First-principles data

Within HSE06, an O vacancy near the interface of SiO2 on the polar faces of 4H-SiC (model 3) (5.2 Å into the amorphous SiO2 from interface 2, the C face, (000-1), of 4H-SiC against SiO2, at a site bonded to 2 Si) (remark: one site in one model; shallow levels aren't counted) is found to have a stable charge state q at E$_{F}$ = E$_{V}$ (4H-SiC) of 2 e and an equilibrium charge state at E$_{F}$ = E$_{C}$ in 4H-SiC of 0.00 e.